{"compound": "BaHo2ZnO5", "space_group": "No. 62", "method": "BLYP", "total (electronic + ionic) dielectric constant": 25.0, "measured": "static permittivity 17.2 (ceramic, at 9.8 GHz)"}